Q: What does rMS-RPBEl give for the trigonal RaSb₂O₆(112̄0) surface in P3̄1m, no. 162 (8.0 Å film)?
A: The IP is 6.74 eV.

Task: estimate the MS-B86bl result for the Nᵢ (q = 0) defect in hexagonal Sc₃GeN₂ in P6₃/mmc, no. 194 (36-atom cell, from the pure elements) (remark: doubtful: it includes the strain energy of another functional's geometry).
Answer: formation enthalpy 0.50 eV

Q: What does AM05 give for Ta3NbMn2Ru6 in I4mm?
A: The electronic DOS in a window of about ±0.4 eV centered on the Fermi energy is 0.679 states/eV per atom, the spin polarisation near the Fermi level is 14.86 % and the largest local spin magnetic moment μ_spin is 3.536 μ_B.

Task: estimate the HISS result for a (001)-oriented film of HfZr₂Rh₃ (about 15 Å thick (on the ordered crystal's own axes), with Ni for the outermost Rh).
Answer: electronic DOS in a window of about ±0.2 eV centered on the Fermi energy 0.373 states/eV per atom

Task: estimate the MS0 result for monoclinic ZnHg₃Ge₂Te₈ in C2, no. 5.
Answer: calculated VBM–CBM gap 0.24 eV

Q: What does vdW-DF2 give for the hexagonal ZrCuSn(112̄0) surface in P6̄m2, no. 187 (6.6 Å film) (remark: doubtful: it includes the strain energy of another functional's geometry)?
A: The surface energy per unit area is 1.11 J/m².

Task: estimate the r2SCAN result for tetragonal Sr₂CoMoO₆ in I4/m, no. 87.
Answer: electronic DOS in a window of about ±0.4 eV centered on the Fermi energy 0.188 states/eV per atom and largest local spin magnetic moment μ_spin 2.690 μ_B

Q: What does r2SCAN give for the Va_Al (q = 0) defect (site 1 of 5) in tetragonal Ba₂MgAl₇ in P4̄m2, no. 115 (30-atom cell, from the pure elements)?
A: The formation enthalpy is 2.21 eV.

Task: estimate the LDA result for Cd substituting for Ga in rock-salt GaTe in Fm-3m (1 in 16) (remark: doubtful: it includes the strain energy of another functional's geometry).
Answer: substitution energy -0.08 eV

As measured, SrAl4O7 (C2/c) has an optical gap of 5.11 eV (powder, doped with 15% Dy3+, combustion synthesis, UV absorption).
Task: estimate the DD-RSH-CAM result for the Na_Sr defect in monoclinic SrAl₄O₇ in C2/c, no. 15 (1 in 4) (remark: doubtful).
Answer: calculated largest energy gap near the Fermi level 5.198 eV

Q: What does PBEsol give for the orthorhombic ScZr₇(100) surface in Immm, no. 71 (7.8 Å film)?
A: The surface energy per unit area is 1.90 J/m².

Q: What does HSE06 give for the tetragonal Hf₂ZnIn(110) surface in P4/mmm, no. 123 (6.4 Å film)?
A: The calculated VBM–CBM gap is 0.00 eV.

Q: What does r²SCAN+SOC give for the Re_Al defect (site 3 of 3) in hexagonal WAl₅ in P6₃22, no. 182 (1 in 30)?
A: The electronic DOS in a window of about ±0.4 eV centered on the Fermi energy is 0.263 states/eV per atom.

Task: estimate the PBEsol result for the trigonal HfZrC(112̄0) surface in P3m1, no. 156 (6.5 Å film).
Answer: surface energy per unit area 2.52 J/m²

Q: What does r2SCAN give for tetragonal TaNi₆Zn in P4/mmm, no. 123?
A: The electronic DOS in a window of about ±0.4 eV centered on the Fermi energy is 0.746 states/eV per atom.

Task: estimate the HSE06 result for the Cᵢ (q = 0) defect in cubic Sc₃Ga in Pm3̄m, no. 221 (32-atom cell).
Answer: electronic DOS in a window of about ±0.4 eV centered on the Fermi energy 0.990 states/eV per atom

Q: What does SevenNet-0 (machine-learned potential) give for rhombohedral Ag₂GaAl₄ in R3̄m, no. 166?
A: The cell volume per atom is 17.1 Å³ per atom.

Task: estimate the PBEsol result for triclinic MgCdCoAs₂O₈ in P1, no. 1.
Answer: formation energy -1.44 eV/atom

Q: What does r2SCAN give for monoclinic SrAuSbTe₃ in P2₁/m, no. 11 (remark: doubtful)?
A: The hole eff. mass (directional harmonic avg.) is 0.435 mₑ.

Task: estimate the optB86b-vdW result for hexagonal Sc₃NiAl₅ in P6̄2m, no. 189 (remark: doubtful: it includes the strain energy of another functional's geometry).
Answer: formation energy -0.58 eV/atom

Task: estimate the PET-OMAD-S (machine-learned potential) result for the P_Sb defect in permingeatite (Cu₃SbSe₄) (1 in 4).
Answer: substitution energy 0.24 eV

Task: estimate the LDA result for monoclinic Zr₃Si₂Ge in C2/c, no. 15 (remark: doubtful: it includes the strain energy of another functional's geometry).
Answer: ΔE_mix vs. Cmcm ZrSi and Cmcm ZrGe 7.373 meV per atom

Task: estimate the Stillinger-Weber (force field) result for monoclinic Zn₃Hg₃Se₄Te₂ in Cm, no. 8.
Answer: Voigt–Reuss–Hill shear modulus 23.17 GPa, E_Hill 61.44 GPa, highest Γ-point phonon frequency of the simulation cell 306.5 1/cm, ΔE_mix vs. P31m Hg₃Se₂Te and P31m Zn₃Se₂Te 13.38 meV per atom, polycrystalline Poisson's ratio ν (Hill average) 0.326 and polycrystalline P-wave velocity 3.584 km/s

Task: estimate the TASK result for the monoclinic K₂HgCl₄(010) surface in C2/m, no. 12 (10.4 Å film).
Answer: IP 7.45 eV

Q: What does HSE03 give for KBa3Nb4O12 in P4/mmm?
A: The electronic DOS in a window of about ±0.4 eV centered on the Fermi energy is 0.205 states/eV per atom.

Q: What does PBEsol give for the Nb_Ti defect (site 1 of 2) in orthorhombic Ti₃Rh in Cmcm, no. 63 (1 in 24)?
A: The electronic DOS in a window of about ±0.4 eV centered on the Fermi energy is 1.026 states/eV per atom.

Task: estimate the r2SCAN result for the orthorhombic TaRhGe(010) surface in Pnma, no. 62 (5.7 Å film).
Answer: average distance from each atom to its closest neighbor 2.499 angstrom, height difference between the highest and lowest nuclei in the film 4.253 angstrom and minimum nearest-neighbour distance 2.315 angstrom

Q: What does PBEsol give for MoMnCo2 in P4/mmm?
A: The electronic DOS in a window of about ±0.4 eV centered on the Fermi energy is 0.883 states/eV per atom, the spin polarisation near the Fermi level is 0.83 % and the largest local spin magnetic moment μ_spin is 1.365 μ_B.

Task: estimate the PBEsol result for orthorhombic V₄NiPd₂ in Cmmm, no. 65.
Answer: cell volume per atom 13.3 Å³ per atom

Q: What does GAM give for the orthorhombic Ca₂CdAs₂(110) surface in Cmc2₁, no. 36 (12.4 Å film) (remark: doubtful: it includes the strain energy of another functional's geometry)?
A: The surface energy per unit area is 0.73 J/m².

Task: estimate the SevenNet-l3i5 (machine-learned potential) result for Li3AgO4 in Pmmm.
Answer: highest Γ-point phonon frequency of the simulation cell 877.7 1/cm

Q: What does HSE06 give for a (010)-oriented film of MoPt₂Si₂Ge (about 9 Å thick (on the ordered crystal's own axes), with Sn for the outermost Si)?
A: The E_vac − E_F is 4.43 eV.